the gas-phase abstraction Si2H6 + Br → SiH3SiH2 + HBr; r2SCAN-D4//ωB97X-D3(BJ); molar reaction enthalpy ΔrH at T = 298 K: -9.9 kJ/mol
gas-phase reaction SiH4 + NH3 → SiH3(NH2) + H2; CCSD(T)//PBE0-D3(BJ); ΔH(298 K) of reaction: -30.4 kJ/mol